DFT results

Within PBEsol, SrCu3O4 (No. 223) is found to have a density of states within about 0.4 eV of the Fermi energy of 0.418 states/eV per atom.

Within r2SCAN, Ti substituting for Zr in ZrIrGa2 (Cmcm) (1 in 8) is found to have a density of states within about 0.4 eV of the Fermi energy of 0.434 states/eV per atom.

The point defect K_{La} (site 1 of 2) in La6Sb5Se (No. 12) (1 in every 18 substituted) was studied in BEEF-vdW, where its density of states within about 0.4 eV of the Fermi energy equals 0.204 states/eV per atom.

BaIr2 (No. 212) was studied in PBEsol+SOC, where its density of states within about 0.4 eV of the Fermi energy equals 0.607 states/eV per atom.

The point defect B_{C} (next to 1 Si, 2 Ti and 1 W) in WTi2SiC4 (No. 6) (1 in every 16 substituted) was studied in HSE06, where its ΔE_sub equals 1.2 eV.

Within PBEsol, the neutral point defect Cu_{i} in LaCu2Zn2 (No. 139) (25-atom simulation cell) is found to have a density of states within about 0.4 eV of the Fermi energy of 0.584 states/eV per atom.

Within r2SCAN, the point defect Re_{Ti} in MoSi2-type Ti2Pd (No. 139) (1 in every 18 substituted) is found to have a density of states within about 0.4 eV of the Fermi energy of 0.782 states/eV per atom.

ordered Ba0.5Sr0.25Ca0.25S (No. 65) was studied in PET-OMat-S (machine-learned potential), where its enthalpy of formation equals -2.0 eV atom⁻¹.

Cu2HgSiS2Se2 (No. 42) was studied in r2SCAN, where its unit cell dimension a equals 7.920 Å, its lattice parameter b equals 7.962 Å, its lattice parameter c equals 10.57 Å, its theoretical density equals 5.756 g/cc, its average nearest-neighbor distance ⟨dNN⟩ equals 2.282 Å and its shortest interatomic contact equals 2.153 Å.

Within PBEsol, a neutral La vacancy in LaYPd2 (P4/mmm) (32-atom cell, from the pure elements) (remark: doubtful) is found to have an E_form of 1.3 eV.

Within HSE06, the (10-11) face of RuPt (No. 166) (7.0 Å thick film) is found to have a theoretical E_gap of 0.0 eV.

A neutral Cl vacancy (next to 1 Cd and 2 Mg) in a sheet of MgCd2Cl6 (27-atom cell) was studied in PBEsol, where its total spin moment ms of the cell equals 1 μB and its highest spin magnetic moment among all atomic sites equals 0.282 μB.

Within DSH, the neutral point defect V_{Cd} (site 2 of 6) in Cd6SeTe5 (No. 156) (36-atom simulation cell) (remark: doubtful) is found to have a total spin moment ms of the cell of 0.500 μB and a highest spin magnetic moment among all atomic sites of 0.110 μB.

Within PBEsol, the neutral point defect V_{As} (next to 2 Nb and 4 Ta) in ordered Ta0.5Nb0.5As (No. 44) (in-plane biaxial strain of -2.4%, (001)-oriented ({001} in the tetragonal setting), supercell size 36 atoms, elemental reference states) is found to have an E_form of 4.0 eV.

Within LDA, the (0 0 1) face of ScPdGa (No. 62) (11.2 Å thick film) (remark: doubtful: it includes the strain energy of another functional's geometry) is found to have a γ_surf of 2.1 J/m².

Within r2SCAN, the (10-10) face of CuS2 (No. 166) (8.4 Å thick film) is found to have an average nearest-neighbor distance ⟨dNN⟩ of 2.121 Å, a separation of the film's two opposite outermost atomic planes of 9.340 Å and a shortest interatomic contact of 1.979 Å.